DFT results

CaTiF<sub>5</sub> in C2/c, No. 15, substitutional Pb impurity at the Ti site (Pb<sub>Ti</sub>), 25% Pb doping by r2SCAN -> mean distance from the doped site to its 6 nearest neighbours 2.421 Å, change in volume per atom -3.920 %
Zr<sub>2</sub>TiMoC<sub>4</sub> in R3m, No. 160, substitutional Ge impurity at the C site (Ge<sub>C</sub>) (next to 3 Mo and 3 Zr), on 1 of 16 sublattice sites by r2SCAN (remark: doubtful: the cell, or its vacuum, may be too small for this result) -> mean distance from the doped site to its 6 nearest neighbours 2.510 Å
HfTi<sub>7</sub>C<sub>4</sub>N<sub>4</sub> in R3m, No. 160, substitutional Bi impurity at the Ti site (Bi<sub>Ti</sub>) (site 6 of 7), 14.3% Bi doping by r2SCAN -> mean distance from the doped site to its 6 nearest neighbours 2.881 Å, change in volume per atom 12.91 %
SnZrCl6 in R-3, Cu substituting for Sn, 1 in 4 by HSE06 (remark: doubtful: a label or description may not fit the structure that was computed) -> mean distance from the doped site to its 6 nearest neighbours 2.678 Å